Computed values

Si on Hf's site in amorphous Hf41Si11N48, mean over sites | RPBE on r2SCAN geometries (remark: not checked against measurements; a learned potential made the glass; some hops don't start from their lowest state; only 2 sites gave a value; sites were chosen for an easy hop of the host's atom) | solute–vacancy binding energy for an adjacent Hf vacancy (positive = attraction): -0.08 eV | excess activation energy of vacancy-mediated hopping over Hf's own (hop barrier difference less vacancy binding): -0.75 eV